Q: What does HSE06 on r2SCAN geometries give for an O atom (neighbours Ga at 1.88 Å (which has 4 O), Ga at 2.03 Å (5 O), In at 2.12 Å (5 O); 2.09 Å from the defect) at an O vacancy (charge +2; the missing O was bonded to 1 In, 1 Ga and 2 Zn; nearest metals Ga at 1.9 Å, In at 2.1 Å, Zn at 2.5 Å, Zn at 2.5 Å and In at 3.7 Å) in amorphous InGaZnO4 quenched at 3 K/ps (remark: such values missed their lab check; a learned potential made the glass)?
A: The quadrupole coupling C_Q of ¹⁷O is 4.57 MHz and the field-gradient asymmetry η is 0.69.